According to LAK on r2SCAN geometries, an O atom (bonded to 1 In and 2 Ga at 1.86 to 2.19 Å) in low-density a-InGaZnO4 (ρ = 5.53 g/cm³) (pristine, quenched model 3) (remark: such values missed their lab check; a learned potential made the glass) has an electric quadrupole coupling constant C_Q of the O-17 nucleus of 4.95 MHz.
According to PW6B95-D3(BJ)//ωB97X-D3(BJ), the gas-phase reaction Ti(N(CH3)2)4 + cyclo[CH2SiH2CH2SiH2] → Ti(CH2SiH2CH2SiH2N(CH3)2)(N(CH3)2)3 (second reactant: a molecular model of a carbosilane ring of two Si; surface modeled: a low-k organosilicate) (remark: not checked against measurements) has an enthalpy change from reactants to products at 298 K of -62.7 kJ/mol.
According to DFT-HSE06, a C atom occupying an O lattice site paired with a Si atom occupying a Hf lattice site in ferroelectric orthorhombic hafnium oxide (most stable configuration of each charge state) (remark: not checked against measurements) has a change in charged-state formation energy at EF = VBM, q = -2, hydrostatic ΔV/V = -1.5% of 90 meV, a change in charged-state formation energy at EF = VBM, q = -2, hydrostatic ΔV/V = +1.5% of -89 meV, a change in defect formation energy at -2% biaxial strain in the (001) plane for charge state -2, with the Fermi level at the VBM of -41 meV, a change in defect formation energy at +2% biaxial strain in the (001) plane for charge state -2, with the Fermi level at the VBM of -127 meV, a formation energy change ΔE_form at the VBM for defect charge -2 (uniaxial stress ∥ [100], -1% strain) of -61 meV and a formation energy change ΔE_form at the VBM for defect charge -2 (uniaxial stress ∥ [100], +1% strain) of 52 meV.
At the r2SCAN + a Boltzmann size-effect model level, Al2Ti (Cmmm) ((111) top surface, current in that plane and perpendicular to [10-1], single crystal with fully diffuse surfaces, with the a axis shorter than b) (remark: not checked against measurements; its bulk resistivity comes from a calculation that missed its lab check) shows a resistivity of a 5 nm wide square wire at 295 K of 66.0 uOhm cm, a resistivity of a 10 nm wide square wire at 295 K of 40.8 uOhm cm and a resistivity of a 20 nm wide square wire at 295 K of 28.2 uOhm cm.
At the rev-vdW-DF2//r2SCAN+rVV10 level, HNMe2 adsorbed on bare anatase TiO2(101) (adsorbed without dissociation, 0.86/nm²) shows an adsorption energy (negative if bound) of -1.35 eV.
At the r2SCAN+rVV10//rev-vdW-DF2 level, atomic Ru adsorbed on Al-terminated RuAl(100) precovered with 9.3 Al per nm² (1.07 nm² cell) (remark: the same calculation in rev-vdW-DF2 missed its lab check on clean surfaces) shows a formation energy with respect to Ru(s) of -0.19 eV and a ΔE_ads relative to the clean surface (positive = weaker adsorption) of -2.02 eV.
According to ωB97M-V/SMD//B3LYP-D4, In–N bond cleavage in In(OH)F(H2O)-NHIn(OH)2(H2O) (a cluster model of InN) by HF2⁻ in aqueous solution (1 M etchant, 3 more waters treated explicitly, bond from the metal to the incoming group forms first) (remark: this method missed its lab check; includes the metal's uptake of water; the metal may hold too few waters; forms with a further bridge, which can be much lower, were left out) has an E_elec(PC) rel. to isolated reactants of -148.7 kJ/mol.
At the DFT-HSE06 level, a substitutional Cu atom in diamond cubic silicon (Fd-3m, No. 227) (charge -2, spin 1/2, about Cs symmetry, nucleus: Si with 1 Cu at 2.31 Å and 3 Si at 2.34 to 2.37 Å, with the most spin) shows an atomic spin population (Voronoi partitioning) of 0.236 electrons, a spin-up minus spin-down s occupation in the atom's PAW sphere of 0.028 electrons and an atomic p spin population ρp (PAW sphere) of 0.087 electrons.
According to ωB97M-V//ωB97X-D3(BJ), the gas-phase dissociation SnMe(OH)3⁻ → SnMe(OH)2 + OH⁻ (remark: not checked against measurements) has a ΔE_diss(0 K) of 2.65 eV.
At the DFT-r2SCAN level, an In atom (neighbours O at 2.11, 2.12, 2.14, 2.19, 2.24 and 2.38 Å; nearest metal In at 3.13 Å; 4.39 Å from the defect) at an O vacancy holding one H (charge 0; as H on metal; the missing O was bonded to 3 In and 1 Zn; nearest metals In at 1.9 Å, Ga at 1.9 Å, In at 2.5 Å, In at 3.0 Å and Zn at 3.0 Å) in a-InGaZnO (In:Ga:Zn = 4:1:1) (remark: a learned potential made the glass; the structure isn't a minimum in HSE06; it may ionize in a larger cell; this form is never the stable one in HSE06) shows a s-like net spin within the atom's PAW radius of 0.001 electrons, a p-electron spin moment of the atom within its PAW sphere of 0.000 electrons and an on-site d spin population (PAW sphere) of 0.000 electrons.
At the RPBE//PBE0-D3(BJ) level, the gas-phase reaction SiH2(CH3)2 → SiHCH3 + CH4 (remark: not checked against measurements) shows a molar enthalpy of reaction at 298 K of 198.1 kJ/mol.
At the ωB97X-D3(BJ) level, the product complex in the Al(SiCl3)(CH3)2 + HCl silylation channel of the gas-phase Al(CH3)2Cl + SiHCl3 reaction (spin-zero state) shows an entropy change from the isolated reactants at 298 K and 1 bar of -148.8 J/(mol K) and a Hirshfeld fragment charge (first reactant) of 0.07 e.
At the DFT-r2SCAN level, polar orthorhombic (Pca21) HfO2 with Sn on 3.12% of the cation sites (unstressed, one Hf31SnO64 SQS, uniform polarization inversion, polar → tetragonal → reversed polar) (remark: not checked against measurements) shows a polarization switching barrier of 82.5 meV per formula unit, a ΔE(reversed − initial), same dopant site occupancy of 0.0 meV per formula unit and a switched charge density along c divided by two (Ps) of 51.2 μC cm⁻².
According to DFT-r2SCAN, L21 GaNi2Sc (cell and coordinates from the r²SCAN meta-GGA) has a ballistic-limit conductance per cross-sectional area, current crossing the (001) plane of 0.759 ×10¹⁵ S/m², a ballistic-limit conductance per cross-sectional area, current crossing the (110) plane of 0.866 ×10¹⁵ S/m² and a ballistic-limit conductance per cross-sectional area, current crossing the (111) plane of 0.935 ×10¹⁵ S/m².
At the HSE06 on r2SCAN geometries level, a Ga atom (bonded to 4 O; 3.64 Å from the defect) at an O vacancy holding two H (charge 0; as two H on metals; the missing O was bonded to 4 Zn; nearest metals Zn at 1.9 Å, Zn at 2.0 Å, Zn at 2.1 Å, Zn at 2.1 Å and Zn at 3.7 Å) in a-InGaZnO (In:Ga:Zn = 1:1:4) (remark: such values missed their lab check; a learned potential made the glass; includes a lasting rearrangement of the glass) shows a C_Q(⁷¹Ga) of 22.9 MHz.
At the r2SCAN+rVV10 level, a single Hf atom on free-standing graphene with a divacancy, 4 rim atoms replaced by N and O in turn (at the lowest-energy site) shows a nearest-neighbor Hf–C distance of 2.12 Å.
At the r2SCAN+rVV10 level, one HCl molecule in amorphous hydrogenated silicon carbide (a-SiC:H) containing 42 at.% hydrogen (Si40C44H60 model) (at one supercell's bottleneck, with a closest H–H contact of 1.39 Å and its centre 1.55 Å from the nearest atom of the empty host) (remark: not checked against measurements; the glass is a bond-switching model; for the intact gas, which may also react with the glass) shows an overall permeation barrier along the optimal minimum-energy path (MEP) through the glass, referenced to the isolated gas species of 1.37 eV, an activation energy for diffusion, from the most stable site to the top of the easiest path through the glass of 1.50 eV and a ZPE correction to the permeation barrier of 0.06 eV.
According to r2SCAN+rVV10, the reaction Si-O + H2O → Si-OH + H-O of one molecule with one Si-O bond in ZrSiO4 with an amorphous structure (at one 1.64 Å bond picked as typical, with the attacked Si bonded to 4 O, and the leaving O to 1 Si and 2 Zr at angles of 113° and 132° to the bond, in the product) (remark: a learned potential made the glass; other bonds change too) has a net Bader charge of the silicon atom under attack of 3.22 e, a Bader charge on the leaving O atom of -1.32 e, an AIM charge on the oxygen atom from the reactant molecule of -1.43 e and a Bader charge on the transferred H atom of 0.62 e.
According to CCSD(T)//ωB97X-D3(BJ), the gas-phase dissociative ionization e⁻ + Co(CO) → Co⁺ + CO + 2 e⁻ (remark: not checked against measurements; a large triples correction) has a thermochemical threshold Eth(0 K) of 8.72 eV.
According to DFT-r2SCAN, a Zn atom (bonded to 4 O; 3.73 Å from the defect) at an O vacancy holding one H (charge +1; as H on metal; the missing O was bonded to 1 In and 3 Zn; nearest metals Zn at 1.9 Å, Zn at 1.9 Å, Zn at 2.5 Å, In at 2.7 Å and In at 3.3 Å) in In-Zn-O in the amorphous phase (In:Zn at. ratio 1:3) (remark: such values missed their lab check; a learned potential made the glass; the structure isn't a minimum in HSE06) has an electric quadrupole interaction constant C_Q(⁶⁷Zn) of 14.7 MHz and an electric field gradient asymmetry parameter of 0.71.
At the DFT-r2SCAN level, an O atom (neighbours Ga at 1.89 Å (which has 4 O), In at 2.04 Å (5 O), In at 2.06 Å (3 O); 2.52 Å from the defect) at an O vacancy holding one H (charge 0; as H on metal; the missing O was bonded to 4 In; nearest metals In at 2.1 Å, In at 2.1 Å, In at 2.6 Å, In at 2.6 Å and In at 2.9 Å) in amorphous In-Ga-Zn oxide (In:Ga:Zn = 3:1:1) (remark: not checked against measurements; a learned potential made the glass; it may ionize in a larger cell; this form is never the stable one in HSE06) shows an isotropic ¹⁷O hyperfine constant a_iso of -37.5 MHz, a smallest-magnitude principal component of the oxygen-17 hyperfine interaction of -25.3 MHz, a ¹⁷O hyperfine tensor eigenvalue of second-largest magnitude of -25.5 MHz and a ¹⁷O hyperfine tensor eigenvalue of greatest magnitude of -61.8 MHz.
At the DFT (LDA) level, polar orthorhombic (Pca21) ZrO2 with Y on 6.25% of the cation sites and compensating vacancies on 1.56% of the O sites ((001) film at +2% biaxial strain, one quasi-random Zr30Y2O63 cell, uniform polarization reversal through the tetragonal structure) (remark: not checked against measurements; the tetragonal structure is no minimum here, so the path may pass by others) shows a polarization switching barrier of 34.6 meV per formula unit, a ΔE(reversed − initial), same dopant site occupancy of 11.5 meV per formula unit and a switched charge density along c divided by two (Ps) of 45.4 μC cm⁻².
According to r2SCAN+rVV10, the reaction Hf(NMe2)4 → C8H23HfN4* + H* (by C-H scission; Hf(NMe2)4 = tetrakis(dimethylamido)hafnium) at a full inhibitor layer of iodoethane (bound by EtI → C2H4* + I* + ½ H2; 2.7 per nm²) on bare W(110) surface (simulation cell cross-section 1.48 nm²) (remark: the inhibitors move aside, over an unknown barrier) has a Bader net atomic charge of the reacting C at the saddle point of 0.52 e and a Bader net atomic charge of the reacting H at the saddle point of -0.32 e.
At the PBEsol ΔSCF on r2SCAN+rVV10 geometries level, an As atom (bonded to 3 Ir of the surface) of reacted AsH3 (split into As (on Ir) and 3 × H (on Ir)) on bare Ir(111) (coverage 0.98 per nm²) (remark: its lab check passed, but had no case like this; its calibration, in a metal, may not carry over; other products may be lower) shows an As 3d5/2 core-electron binding energy (CEBE) from EF on a scale anchored to one measured line of 40.80 eV.
According to rev-vdW-DF2, a single C_Si defect 4.5 Å beneath the Si-terminated CoSi2(111) surface (remark: a whole plane shifted sideways, so it may depend on the slab's size; in this small cell a structure with slid planes lies lower) has a vertical offset of C above the highest atoms of the clean substrate of -4.53 Å, a deviation of the carbon atom from the regular lattice position of 0.77 Å, a C–Co NN distance of 1.94 Å, a C–Si NN distance of 2.16 Å, a q_Bader(C) of -1.07 e and a maximum host-atom displacement of 0.85 Å.
At the optB88-vdW//r2SCAN+rVV10 level, the reaction O-H* + HfCp(OMe)3 → O-Hf(C5H5)(OMe)2* + MeOH (HfCp(OMe)3 = (cyclopentadienyl)trimethoxohafnium) at a full inhibitor layer of bis(dimethylamino)dimethylsilane (bound by SiMe2(NMe2)2 + H* → SiC4H12N* + C2H7N; 2.1 per nm²) on amorphous SiO2 film surface with an areal OH density of 4.1/nm² (simulation cell cross-section 1.45 nm²) (remark: not checked against measurements; one patch of a glass that a learned potential made; the slab has a lower form) shows a transition-state level, with the zero of energy at the separated reactants of -0.31 eV, an activation barrier from the adsorbed state of 0.74 eV, a ΔETS = ETS(with inhibitor) − ETS(without inhibitor), best site on each surface of 0.96 eV, a ΔE, separated reactants → adsorbed products of -0.81 eV and an overall energy change of reaction from isolated reactants to isolated products of -0.34 eV.
According to ωB97M(2) with measured sublimation enthalpies, the reaction Rh(EtCp)(chd)(g) + 13/2 N2H4(g) → Rh(s) + 13 HCN(g) + 15 H2(g) (chd: 1,3-cyclohexadiene) (remark: the same calculation in ωB97M-V missed its lab check) has a ΔrH(298 K) of 10.27 eV.
At the DFT-r2SCAN level, palladium silicide (Pd2Si) (P-62m, No. 189) shows a bulk density of states at the Fermi energy of 0.192 states/(eV atom).
According to r2SCAN+rVV10, Al(110) slab, initially bare, with O surface coverage of 8.9 atoms per square nanometre (0.90 nm^2 surface supercell) (remark: a rebuilt layer, which a real surface needn't reach; from a provisional projection) has an average ICOHP(O–Al) (added O bound to 3 Al, one or more of which sit over 0.6 Å above it) of -5.35 eV and an average O-Al bond order (ICOBI) for added O bonded to 3 Al (at least one of them more than 0.6 Å above the O) of 0.51.
According to CCSD(T)//ωB97X-D3(BJ), dissociative attachment of a free electron to an isolated VCl molecule producing V and Cl⁻ (remark: not checked against measurements; a ground state's spin is unsure) has a thermochemical threshold Eth(0 K) of 0.62 eV.
At the DFT-r2SCAN level, H at the Σ5 (310)[001] symmetric tilt grain boundary in bcc Mo (interstitial, 1.27 solute atoms per nm²) shows a nearest-neighbor H-Mo distance (shortest) of 2.00 Å, a Bader charge of the H solute of -0.45 e and a normal expansion relative to the clean grain boundary of 0.01 Å.
According to ωB97M-V//ωB97X-D3(BJ), the gas-phase dissociation SiMe3(SMe)⁺ → SiMe3 + SMe⁺ (remark: not checked against measurements) has a ΔE_diss(0 K) of 4.78 eV.